Calculated properties

Compound & Symmetry & Theory & Result \\
\hline
LaRu2PN & Cmcm & DFT (r2SCAN) & quadrupole coupling size (N) 0.226 MHz; highest NQR line (N) 0.207 MHz \\
DyHoCF₂ & #156 & DFT (r2SCAN) & mean electron mass 0.54 m_e \\
chromium rhodium phosphide (Cr₃RhP₄) & #6 & DFT (r2SCAN) & electrons per atom (filled shells, Cr 3d) 5.1; band centre from the Fermi level (filled shells, Cr 3d) -2.62 eV; electrons per atom (filled shells, Rh 4d) 8.2; band centre from the Fermi level (filled shells, Rh 4d) -3.77 eV; electrons per atom (filled shells, P 3p) 3.6; band centre from the Fermi level (filled shells, P 3p) -4.46 eV \\
barium palladium platinum antimonide (Ba₂Pd₃PtSb₄) & #115 & DFT (r2SCAN) & unscreened plasma energy of free electrons 4.07 eV; least unscreened plasma energy over polarisations 1.56 eV; lowest plasmon 11.95 eV; plasmonic quality −ε1/ε2 at 633 nm 0.37; sunlight absorbed by an opaque piece 43 %; daylight through a 10 nm film 51 % \\